DFT results

Calculations on Ti diffusion along the Σ5 (001) twist grain boundary in fcc Rh with RPBE (remark: the same calculation in r2SCAN missed its lab check; may depend on the cell's width) yield an E$_m$(Ti_i) along [310], interstitial or interstitialcy of 0.64 eV and an E$_m$(Ti_i) along [-130], interstitial or interstitialcy of 0.64 eV.